| Crystal | Symmetry | System | Functional | Remark | Result |
|---|---|---|---|---|---|
| chalcopyrite MgSiP<sub>2</sub> | I-42d, tetragonal | - | r2SCAN with independent particles and HSE06's gap, where absorption reaches 1 per μm | 0.84 eV above the gap | threshold energy hν for an absorption coefficient of 1 per micron 2.84 eV |
| SbBO<sub>3</sub> | P2<sub>1</sub>, monoclinic | gap: HSE06, wavelength: 589, thickness: 500 | r2SCAN with independent particles and HSE06's gap, where absorption reaches 1 per μm | by direct transitions alone, 0.06 eV above the indirect gap | threshold energy hν for an absorption coefficient of 1 per micron 4.98 eV |
| WO2Cl2 | Cc | - | an independent-particle absorption spectrum (r2SCAN+D4, shifted to HSE06's gap) | - | threshold energy hν for an absorption coefficient of 1 per micron 3.54 eV; ion-clamped dielectric constant within the independent-particle approximation (IPA) 4.50; zero-frequency birefringence at the independent-particle level 0.260; static refractive index in the independent-particle approximation 2.12; V<sub>d</sub> 11.2; calculated absorption onset relative to the band gap 0.29 eV |
| CsGa<sub>2</sub>SbSe<sub>2</sub> | P-4m2, tetragonal | - | r2SCAN+rVV10 with independent particles and HSE06's gap, where absorption reaches 1 per μm | - | threshold energy hν for an absorption coefficient of 1 per micron 0.94 eV |
| ordered SnTe<sub>0.5</sub>Se<sub>1.5</sub> | P-3m1, trigonal | - | r2SCAN+rVV10 with independent particles and r2SCAN+rVV10's gap, where absorption reaches 1 per μm | by direct transitions alone, 0.53 eV above the indirect gap | threshold energy hν for an absorption coefficient of 1 per micron 0.93 eV |
| mercury vanadium oxide (HgV<sub>2</sub>O<sub>6</sub>) | C2/m, monoclinic | - | an independent-particle absorption spectrum (r2SCAN, shifted to HSE06's gap) | by direct transitions alone, 0.11 eV above the indirect gap | threshold energy hν for an absorption coefficient of 1 per micron 3.97 eV |
| potassium niobium oxide (KNbO<sub>2</sub>) | P-6m2, hexagonal | - | an independent-particle absorption spectrum (r2SCAN, shifted to HSE06's gap) | by direct transitions alone, 0.51 eV above the indirect gap | threshold energy hν for an absorption coefficient of 1 per micron 2.30 eV |
| mercury tin fluoride (Hg<sub>3</sub>SnF<sub>6</sub>) | R-3, rhombohedral | - | r2SCAN+rVV10 with independent particles and HSE06's gap, where absorption reaches 1 per μm | by direct transitions alone, 0.47 eV above the indirect gap | threshold energy hν for an absorption coefficient of 1 per micron 3.30 eV |